CrBiS2 (P2/c) by DFT-HSE06 → calculated band gap 0.00 eV
PdCoNiS4 (Imma) by DFT-HSE06 → calculated band gap 0.00 eV
Sm2SeCl4 (C2/c) by r2SCAN+rVV10 (remark: 4f levels left out) → calculated band gap 3.50 eV
CaAgIn2Br5 (Cmc21) by r2SCAN+rVV10 → calculated band gap 2.24 eV